Calculated properties

Crystal & Case & Theory & Remark & In 1s binding energy shift in the initial-state approximation, relative to the In mean in the pristine film [eV] & Change in the atom's initial-state In 1s binding energy on introducing the defect [eV] \\
\hline
amorphous InGaZnO4 & In atom (bonded to 6 O; 3.50 Å from the defect) at an O vacancy (charge +2; the missing O was bonded to 2 In and 2 Ga; nearest metals In at 2.2 Å, Ga at 2.3 Å, Ga at 2.4 Å, In at 2.7 Å and Ga at 3.3 Å) & r²SCAN & not checked against measurements; a learned potential made the glass; without the cell's charged background, about 0.2 eV higher per unit of positive charge; with the core hole its sign may differ & -0.02 & 0.02 \\
amorphous InGaZnO_x (In/Ga/Zn molar ratio 2/1/2) & In atom (bonded to 5 O and 1 H; to 5 O without the defect; 2.03 Å from the defect) at interstitial H (charge -1; as H on metal; nearest metals In at 1.8 Å, In at 2.0 Å, Zn at 2.4 Å, Zn at 2.7 Å and In at 3.2 Å) & r²SCAN & not checked against measurements; a learned potential made the glass; usually not the lowest form at this charge; without the cell's charged background, about 0.2 eV higher per unit of positive charge; with the core hole its sign may differ & -0.01 & 0.15 \\
amorphous InGaZnO_x (In/Ga/Zn molar ratio 2/3/1) & In atom (bonded to 5 O and 1 H; to 7 O without the defect; 1.92 Å from the defect) at an O vacancy holding one H (charge +1; as H on metal; the missing O was bonded to 2 In and 2 Ga; nearest metals In at 2.1 Å, Ga at 2.2 Å, Ga at 2.4 Å, In at 2.5 Å and Zn at 2.9 Å) & r²SCAN & not checked against measurements; a learned potential made the glass; without the cell's charged background, about 0.2 eV higher per unit of positive charge; with the core hole its sign may differ & 0.35 & 0.45 \\
amorphous ternary oxide containing indium and zinc in a mole ratio of 5 to 1 & In atom (bonded to 5 O; 3.47 Å from the defect) at an O vacancy (charge 0; the missing O was bonded to 3 In and 1 Zn; nearest metals In at 2.0 Å, In at 2.2 Å, In at 2.5 Å, Zn at 3.3 Å and In at 3.5 Å) & r²SCAN & not checked against measurements; a learned potential made the glass; it may ionize in a larger cell; with the core hole its sign may differ & 0.64 & 0.09 \\
amorphous InGaZnO_x (In/Ga/Zn molar ratio 3/2/1) & In atom (with a share of the trapped electrons; neighbours O at 2.16, 2.21 and 2.48 Å; nearest metal In at 2.97 Å; 3.63 Å from the defect) at an O vacancy holding one H (charge -1; as H on metal; the missing O was bonded to 1 In, 2 Ga and 1 Zn; nearest metals Ga at 1.8 Å, Ga at 2.2 Å, In at 2.5 Å, Ga at 3.0 Å and Zn at 3.2 Å) & r²SCAN & not checked against measurements; a learned potential made the glass; it may ionize in a larger cell; metals trap two of the electrons, and in HSE06 such forms are almost never as stable as charge +1; includes a lasting rearrangement of the glass; without the cell's charged background, about 0.2 eV higher per unit of positive charge; with the core hole its sign may differ & 0.52 & -0.31 \\
amorphous ternary oxide containing indium and gallium in a mole ratio of 1 to 1 & In atom (bonded to 4 O and 1 H; to 5 O without the defect; 2.22 Å from the defect) at an O vacancy holding two H (charge +2; as one H on metal and a hydroxyl; the missing O was bonded to 2 In and 2 Ga; nearest metals Ga at 2.0 Å, In at 2.3 Å, Ga at 2.3 Å, In at 3.0 Å and In at 3.3 Å) & r²SCAN & not checked against measurements; a learned potential made the glass; without the cell's charged background, about 0.2 eV higher per unit of positive charge; with the core hole its sign may differ & 0.85 & 0.48 \\
amorphous ternary oxide containing indium and gallium in a mole ratio of 2 to 1 & In atom (bonded to 5 O and 1 H; to 6 O without the defect; 1.86 Å from the defect) at an O vacancy holding one H (charge +1; as H on metal; the missing O was bonded to 2 In and 2 Ga; nearest metals In at 1.9 Å, Ga at 2.0 Å, In at 2.1 Å, Ga at 2.9 Å and Ga at 3.6 Å) & r²SCAN & not checked against measurements; a learned potential made the glass; includes a lasting rearrangement of the glass; without the cell's charged background, about 0.2 eV higher per unit of positive charge; with the core hole its sign may differ & 0.13 & 0.23 \\
amorphous InGaZnO_x (In/Ga/Zn molar ratio 2/1/3) & In atom (bonded to 5 O; 3.93 Å from the defect) at interstitial H (charge -1; as a hydroxyl; nearest metals Zn at 2.3 Å, Zn at 2.4 Å, Zn at 2.5 Å, Zn at 2.6 Å and In at 2.8 Å) & r²SCAN & not checked against measurements; a learned potential made the glass; metals trap two of the electrons, and in HSE06 such forms are almost never as stable as charge +1; includes a lasting rearrangement of the glass; without the cell's charged background, about 0.2 eV higher per unit of positive charge; with the core hole its sign may differ & 0.29 & 0.40 \\
amorphous In-Zn oxide (In:Zn = 1:1) & In atom (bonded to 5 O; 3.65 Å from the defect) at an O vacancy (charge +2; the missing O was bonded to 2 In and 2 Zn; nearest metals In at 2.2 Å, Zn at 2.3 Å, Zn at 2.5 Å, In at 2.7 Å and Zn at 2.9 Å) & r²SCAN & not checked against measurements; a learned potential made the glass; includes a lasting rearrangement of the glass; without the cell's charged background, about 0.2 eV higher per unit of positive charge; with the core hole its sign may differ & 0.35 & 0.14 \\
amorphous ternary oxide containing indium and gallium in a mole ratio of 3 to 1 & In atom (bonded to 4 O; 2.97 Å from the defect) at an O vacancy (charge +2; the missing O was bonded to 2 In and 1 Ga; nearest metals Ga at 2.0 Å, In at 2.5 Å, In at 3.0 Å, In at 3.2 Å and Ga at 3.4 Å) & r²SCAN & not checked against measurements; a learned potential made the glass; includes a lasting rearrangement of the glass; without the cell's charged background, about 0.2 eV higher per unit of positive charge; with the core hole its sign may differ & 0.21 & 0.02 \\
amorphous In-Zn oxide (In:Zn = 2:1) & In atom (bonded to 6 O; 3.32 Å from the defect) at interstitial H (charge -1; as H on metal; nearest metals Zn at 1.7 Å, In at 1.9 Å, In at 2.7 Å, In at 3.1 Å and In at 3.2 Å) & r²SCAN & not checked against measurements; a learned potential made the glass; usually not the lowest form at this charge; without the cell's charged background, about 0.2 eV higher per unit of positive charge; with the core hole its sign may differ & -0.01 & -0.19 \\
amorphous ternary oxide containing indium and gallium in a mole ratio of 1 to 2 & In atom (bonded to 6 O; 2.84 Å from the defect) at an O vacancy (charge +2; the missing O was bonded to 1 In and 3 Ga; nearest metals Ga at 1.8 Å, Ga at 2.3 Å, In at 2.8 Å, Ga at 3.2 Å and Ga at 3.5 Å) & r²SCAN & not checked against measurements; a learned potential made the glass; without the cell's charged background, about 0.2 eV higher per unit of positive charge; with the core hole its sign may differ & 0.27 & -0.26 \\
amorphous InGaZnO_x (In/Ga/Zn molar ratio 1/4/1) & In atom (bonded to 5 O and 1 H; to 6 O without the defect; 2.21 Å from the defect) at an O vacancy holding one H (charge +1; as H on metal; the missing O was bonded to 1 In, 1 Ga and 2 Zn; nearest metals Zn at 1.9 Å, Zn at 1.9 Å, In at 2.2 Å, Ga at 2.5 Å and Ga at 3.6 Å) & r²SCAN & not checked against measurements; a learned potential made the glass; without the cell's charged background, about 0.2 eV higher per unit of positive charge; with the core hole its sign may differ & 0.28 & 0.14 \\
amorphous InGaZnO_x (In/Ga/Zn molar ratio 10/1/1) & In atom (bonded to 6 O; 3.23 Å from the defect) at an O vacancy with one H 3.6 Å away (charge -1; as H on metal; the missing O was bonded to 3 In and 1 Zn; the metals nearest to the vacant site are In at 1.7 Å, In at 2.0 Å, In at 2.3 Å, In at 3.5 Å and In at 3.9 Å) & r²SCAN & not checked against measurements; a learned potential made the glass; it may ionize in a larger cell; metals trap two of the electrons, and in HSE06 such forms are almost never as stable as charge +1; without the cell's charged background, about 0.2 eV higher per unit of positive charge; with the core hole its sign may differ & -0.19 & -0.02 \\